DFT results

| Compound | Case | Functional | Remark | Mean ICOHP of the intact back bonds to Ge, Si before the modification (surface Si bonded to 1 H of the added atoms) [eV] | Mean ICOHP of the intact back bonds to Ge, Si after the modification (surface Si bonded to 1 H of the added atoms) [eV] |
|---|---|---|---|---|---|
| Si₀.₅Ge₀.₅(100) p(2×2) buckled-dimer surface with 6.5 H atoms nm⁻² adsorbed on the initially clean surface | periodic surface cell, 1.23 nm² in area | r2SCAN+rVV10 | from a provisional projection; one random arrangement of the alloy | -5.56 | -5.32 |